First-principles data

Compound & Space group & Functional & E$_{onset}$ (direct absorption, α = 1/μm) [eV] & Calculated energy difference ΔE (absorption onset minus band gap) [eV] & E$_{onset}$ (direct absorption, α = 10/μm) [eV] & α at 589 nm (direct transitions only) [per μm] & Maximum theoretical PV efficiency for a 0.5-micrometer-thick absorber (direct absorption only) [%] \\
\hline
Rb3CeBi2S6 & C2/m & r2SCAN+rVV10 shifted to the HSE06 gap & 4.83 & 1.91 & 5.02 & 0.00 & 1.5 \\
SbPO4 & P21/m & r2SCAN+rVV10 shifted to the HSE06 gap & 5.83 & 0.36 & 5.94 & 0.00 & 0.0 \\
InAl2F9 & P321 & r2SCAN shifted to the HSE06 gap & 8.10 & 0.24 & 8.57 & 0.00 & 0.0 \\
NaMnBr$_{2}$Cl & Cmcm, No. 63 & r2SCAN+U+rVV10 shifted to the HSE06 gap & 5.07 & 0.59 & 5.30 & 0.00 & 0.0 \\
KTlSr$_{2}$Cl$_{6}$ & R3, No. 146 & r2SCAN+rVV10 shifted to the HSE06 gap & 5.50 & 0.02 & 5.87 & 0.00 & 0.0 \\
Na$_{5}$CoH$_{8}$ & Cmmm, No. 65 & r2SCAN shifted to the HSE06 gap & 4.91 & 0.91 & 5.95 & 0.00 & 0.0 \\
Rb$_{3}$K$_{4}$AgCl$_{8}$ & C2/m, No. 12 & r2SCAN+rVV10 shifted to the HSE06 gap & 5.85 & 1.05 & 6.51 & 0.00 & 0.0 \\
Be(NH3)2Cl2 & P21/c & r2SCAN+rVV10 shifted to the HSE06 gap & 6.91 & 0.04 & 7.67 & 0.00 & 0.0 \\
Bi(TeO3)I & P21/c & r2SCAN+rVV10 shifted to the HSE06 gap & 3.56 & 0.26 & 3.94 & 0.00 & 1.2 \\
CH$_{5}$FO$_{4}$PSc & P2$_{1}$2$_{1}$2$_{1}$, No. 19 & r2SCAN+rVV10 shifted to the HSE06 gap & 7.07 & 0.05 & 7.41 & 0.00 & 0.0 \\
NaGaSeS & I2$_{1}$2$_{1}$2$_{1}$, No. 24 & r2SCAN+rVV10 shifted to the HSE06 gap & 3.41 & 0.12 & 4.32 & 0.00 & 1.6 \\
C$_{22}$H$_{26}$CdN$_{4}$O$_{6}$ & C2, No. 5 & r2SCAN+rVV10 shifted to the HSE06 gap & 5.41 & 0.19 & 5.57 & 0.00 & 0.0 \\
Rb$_{3}$Tl$_{2}$AgCl$_{6}$ & C2/m, No. 12 & r2SCAN+rVV10 shifted to the HSE06 gap & 4.59 & 0.08 & 5.20 & 0.00 & 0.0 \\
K2NiF4-type K$_{2}$FeF$_{4}$ & - & r2SCAN+U shifted to the HSE06 gap & 6.09 & 2.51 & 6.70 & 0.00 & 0.0 \\
Sr2AgGaF8 & C2/m & r2SCAN shifted to the HSE06 gap & 5.73 & 1.01 & 7.71 & 0.00 & 0.0 \\
ZnAl$_{2}$S$_{4}$ & Pm, No. 6 & r2SCAN shifted to the HSE06 gap & 4.17 & 1.14 & 4.96 & 0.00 & 0.4 \\